We ran HSE06 on an N vacancy near the interface of SiO2 on the polar faces of Al0.25Ga0.75N (3.9 Å into the Al0.25Ga0.75N from interface 1, the metal face, (0001), of Al0.25Ga0.75N against SiO2, at a site bonded to 2 Al + 2 Ga, Fermi level at the VBM of Al0.25Ga0.75N, against N2 molecules) (remark: one site in one model; not checked against measurements) and found that its E^f (q = -1) is 8.24 eV.
When vacant As site near the boundary between Al2O3 and In0.5Ga0.5As(110) (0.6 Å into the In0.5Ga0.5As from interface 1, the upper (110) face of In0.5Ga0.5As against Al2O3, at a site bonded to 1 Al + 2 Ga + 1 In, Fermi level at the VBM of In0.5Ga0.5As, against grey As) is calculated with HISS (remark: one site in one model; not checked against measurements), the E^f (q = +3) is 0.69 eV, the E^f (q = +2) is 0.79 eV, the E^f (q = +1) is 0.50 eV and the E^f (q = 0) is 1.26 eV.
We ran HSE06 on the Cl-for-O substitution in amorphous In-Zn oxide with 1 In to every 5 Zn (O site, d(In–O) = 2.04, 2.08, 2.13 Å in the defect-free cell, E_F = E_CBM, chemical potentials from ½Cl2 and ½O2) (remark: a learned potential made the glass; not checked against measurements; one site in one model; the ion has left its site, so it's more like an interstitial near a neutral vacancy) and found that its defect formation energy E^f[X^q] for q = -1 is 1.93 eV.
We ran rev-vdW-DF2 on atomic P on Rh(100) (remark: this method missed its lab check) and found that its ΔE_f [PH3(g)/H2(g) reference] is -2.98 eV.
When F interstitial in 3:2:1 (In:Ga:Zn) amorphous In-Ga-Zn oxide (site where it relaxes to a fluoride ion in charge state -1, F coordinated to two In atoms at 2.16 and 2.26 Å, E_F at the CBM, relative to ½F2) is calculated with HSE06 (remark: a learned potential made the glass; not checked against measurements; one site in one model), the defect formation energy E^f[X^q] for q = -1 is -3.17 eV.
We ran optB88-vdW//rev-vdW-DF2 on adsorbed CH on Si-terminated NbSi2(10-12) carrying 2.0 pre-adsorbed N per nm² (1.53 nm² of surface per periodic cell) (remark: the same calculation in rev-vdW-DF2 missed its lab check on clean surfaces; the surface itself rearranges; the search may have missed a lower arrangement of the layer) and found that its ΔE_f [CH4(g)/H2(g) reference] is 0.72 eV and its adsorption energy difference from the bare surface (positive if weaker) is 0.00 eV.
We ran HSE06 on interstitial O near the interface of amorphous Al2O3 on amorphous InGaZn4O7 (6.4 Å into the amorphous InGaZn4O7 from interface 2, bonded to 3 In at charge 0, bonded to 3 In at charge -2, Fermi level at the VBM of amorphous InGaZn4O7, against O2 molecules) (remark: one site in one model; its depth differs with its charge; not checked against measurements) and found that its E^f (q = -1) is 3.09 eV.
When an extra H₂O molecule, whole or dissociated into two OH groups, in amorphous Ga-Zn oxide (Ga:Zn = 1:2) (at a site beside a void where it rests at charge 0 as two hydroxyls, with O bonded to Ga at 1.86 Å, Ga at 1.88 Å, and O bonded to Zn at 2.01 Å, Zn at 2.06 Å, Zn at 2.07 Å, Fermi level at the conduction band minimum, against water vapour) is calculated with r²SCAN (remark: a learned potential made the glass; not checked against measurements, and a related check on crystals missed; without dispersion; one site in one model; includes a lasting rearrangement of the glass), the defect formation energy E^f[X^q] for q = 0 is -1.31 eV.
We ran HISS on V_P near the Al2O3/InP(001) interface with In termination (4.9 Å into the InP from interface 2, the lower cation-terminated (001) face of InP against Al2O3, at a site bonded to 4 In, Fermi level at the VBM of InP, against black P) (remark: one site in one model; not checked against measurements) and found that its E^f (q = +3) is 1.03 eV, its E^f (q = +2) is 1.68 eV, its E^f (q = +1) is 2.04 eV, its E^f (q = 0) is 3.41 eV and its E^f (q = -1) is 4.66 eV.
When TaBr adsorbed on Al-terminated Al3Ta(110) precovered with 2.9 I per nm² (1.4 nm² cell) is calculated with optB88-vdW//rev-vdW-DF2 (remark: the same calculation in rev-vdW-DF2 missed its lab check on clean surfaces; an adsorbed state may be short-lived), the formation energy w.r.t. Ta(s) + HBr(g) + H2(g) is -0.87 eV and the adsorption energy difference from the bare surface (positive if weaker) is -0.50 eV.
We ran HISS on a Si vacancy near the heterointerface of Si0.5Ge0.5 coherently grown on Si(001) (2.0 Å into the Si from interface 1, at a site bonded to 4 Si, Fermi level at the VBM of Si0.5Ge0.5, against Si) (remark: one site in one model; a nearby site is lower; a lower state of another sort isn't counted; not checked against measurements) and found that its E^f (q = +2) is 5.18 eV, its E^f (q = +1) is 4.85 eV, its E^f (q = 0) is 4.68 eV and its E^f (q = -1) is 5.08 eV.
When AlH(CH3) adsorbed on Al-terminated RuAl(100) precovered with 1.9 tmm per nm² (1.07 nm² cell, tmm: trimethylenemethane) is calculated with optB88-vdW//rev-vdW-DF2 (remark: the same calculation in rev-vdW-DF2 missed its lab check on clean surfaces), the E_f relative to Al(s) and CH4(g) is 0.03 eV and the adsorption energy difference from the bare surface (positive if weaker) is -0.02 eV.
We ran optB88-vdW//rev-vdW-DF2 on atomic O adsorbed on Mo(110) precovered with 2.3 (EtCp) per nm² (1.75 nm² cell) (remark: the same calculation in rev-vdW-DF2 missed its lab check on clean surfaces) and found that its ΔE_f [H2O(g)/H2(g) reference] is -1.92 eV.
We ran r2SCAN+rVV10//rev-vdW-DF2 on CH2CC adsorbed on the Hf/N-terminated HfN(100) surface (remark: the same calculation in rev-vdW-DF2 missed its lab check) and found that its ΔE_f [CH4(g)/H2(g) reference] is 3.93 eV.
When interstitial O in amorphous In-Ga-Zn oxide (In:Ga:Zn = 3:1:2) (at a site where it rests at charge 0 as a peroxide ion, with O bonded to Zn at 1.93 Å, In at 2.44 Å, and O bonded to In at 2.27 Å, In at 2.31 Å, In at 2.32 Å, Fermi level at the conduction band minimum, against ½O2) is calculated with DD-PBE0 (remark: a learned potential made the glass; not checked against measurements, and a related check on crystals missed; a single hole may be bound too weakly; one site in one model; includes a lasting rearrangement of the glass; a lower form of another sort isn't counted), the defect formation energy E^f[X^q] for q = -1 is 0.21 eV.
We ran optB88-vdW//rev-vdW-DF2 on CH2OH on the Al-terminated (10-11) surface of Ni2Al3 (remark: the same calculation in rev-vdW-DF2 missed its lab check) and found that its energy of formation from CH4(g), H2O(g) and H2(g) is 0.08 eV.
We ran RPBE//rev-vdW-DF2 on cyclo[CH(O)CHCHCHCHCH] adsorbed on W(110) (remark: the same calculation in rev-vdW-DF2 missed its lab check) and found that its energy of formation from H2O(g), CH4(g) and H2(g) is 6.49 eV.
When interstitial O near the interfaces of HfO2 over SiO2 on Si(110) (4.1 Å into the amorphous HfO2 from interface 3, the second interface of SiO2 with HfO2, bonded to 2 Hf + 1 O at charge 0, bonded to 3 Hf at charge -2, Fermi level at the VBM of Si, against O2 molecules) is calculated with r²SCAN (remark: one site in one model; not checked against measurements), the E^f (q = 0) is 0.44 eV.
We ran HSE06 on W on Si's site near the interface of pseudomorphic Si0.75Ge0.25 on Si(001) (2.1 Å into the Si0.75Ge0.25 from interface 1, at a site bonded to 4 Si, Fermi level at the VBM of Si0.75Ge0.25, against bcc W and Si) (remark: one site in one model; a hybrid's energy for a metal is a doubtful reference; not checked against measurements) and found that its E^f (q = 0) is 3.83 eV and its E^f (q = -1) is 4.64 eV.
We ran optB88-vdW//rev-vdW-DF2 on CH2CHCH2 adsorbed on Si-terminated MnP-type RhSi(011) (axes b < a < c) precovered with 15.2 Si per nm² (1.58 nm² cell) (remark: the same calculation in rev-vdW-DF2 missed its lab check on clean surfaces) and found that its ΔE_f [CH4(g)/H2(g) reference] is 1.93 eV and its adsorption energy difference from the bare surface (positive if weaker) is -0.18 eV.
When an O vacancy near the interface of Al2SiO5 on GaN(0001) (0.8 Å into the amorphous Al2SiO5 from interface 1, the Ga face, (0001), of GaN against Al2SiO5, at a site bonded to 2 Al + 1 Ga, Fermi level at the VBM of GaN, against O2 molecules) is calculated with HSE06 (remark: one site in one model; not checked against measurements), the E^f (q = +1) is 2.39 eV and the E^f (q = 0) is 5.13 eV.
We ran r²SCAN on interstitial O near the interface of amorphous Al2O3 on amorphous In3GaZn2O8 (2.8 Å into the amorphous In3GaZn2O8 from interface 1, bonded to 1 In + 1 O + 1 Zn at charge +2, bonded to 1 Al + 2 In + 1 Zn at charge -2, Fermi level at the VBM of amorphous In3GaZn2O8, against O2 molecules) (remark: one site in one model; not checked against measurements) and found that its E^f (q = +1) is 0.29 eV.
We ran HSE06 on interstitial Si near the interface of Si4O5N2 on Si(001) (1.6 Å into the Si from interface 1, bonded to 1 N + 1 O + 1 Si at charge +2, bonded to 2 Si at charge -1, Fermi level at the VBM of Si, against Si) (remark: one site in one model; its depth differs with its charge; not checked against measurements) and found that its E^f (q = +2) is 2.29 eV and its E^f (q = -1) is 4.08 eV.
We ran HISS on interstitial Zn atom in the vicinity of the a-HfO2/a-InGaZn4O7 interface (5.9 Å into the amorphous HfO2 from interface 1, bonded to 5 O at charge +2, Fermi level at the VBM of amorphous InGaZn4O7, against hcp Zn) (remark: one site in one model; includes a wider rearrangement of the stack; not converged with the cell's size; a hybrid's energy for a metal is a doubtful reference; not checked against measurements) and found that its E^f (q = +2) is -6.21 eV.